First-principles data

At the PET-OMAD-S (machine-learned potential) level, YScInN3 in P3m1, no. 156 (ε_biax = -1.5% in the (0001) plane) shows a volume of 12.4 Å³ per atom.
At the PBEsol+D3(BJ) level, CuAu-ordered GaAlAs2 in P-4m2, no. 115 shows a calculated band gap of 1.10 eV.
According to PBEsol, TiW in Cmmm, no. 65 (remark: without LO-TO splitting) has a highest zone-center phonon of 239 cm⁻¹.
According to PBEsol, Ni15Al4 in P4/mmm has a density of 7.764 g/cm³, a mean distance to the nearest neighbour of 2.438 Å, a lattice constant a of 3.525 Å, a lattice constant c of 17.02 Å and a mean distance from the Ni site to its first shell of neighbours of 2.471 Å.
At the PBEsol level, Sc2AgCuCl8 in P-4, no. 81 (ε_biax = +4.5% in the (110) plane) shows a lattice constant c of 11.07 Å, a density of 2.608 g/cm³, a mean distance to the nearest neighbour of 2.335 Å, a shortest distance from Sc to its first shell of neighbours of 2.343 Å, a longest distance from Sc to its first shell of neighbours of 2.354 Å and a strain normal to the (110) plane of -3.910 %.
At the PBE level, SrBaTi2O6 in Fm-3m, no. 225 shows a lattice constant a of 7.966 Å, a density of 5.475 g/cm³ and a mean distance to the nearest neighbour of 2.156 Å.
According to PBE, SrHgF3 in R3c, no. 161 has a density of states within about 0.2 eV of the Fermi level of 0.355 states/eV per atom.
At the r2SCAN level, Ti2SiGe in Pmmm, no. 47 shows a volume of 15.3 Å³ per atom.
According to GW (G0W0@PBE), β-gallium mononitride has a calculated band gap of 2.77 eV. Experiment gives it a band gap of 3.3 eV (zincblende, 0 K).
At the revPBE level, BiRuO3 in R3m, no. 160 shows a calculated band gap of 0.00 eV.
At the AM05 level, B1 silver monobromide (ε_biax = +0.5% in the (111) plane) shows an energy relative to the unstrained cell of 0.076 meV/atom and a mean in-plane stress, positive in tension of 0.100 GPa.
According to PET-OMAD-S+D3(BJ) (machine-learned potential), InSbS3 in R3m, no. 160 has a formation energy of -0.55 eV per atom.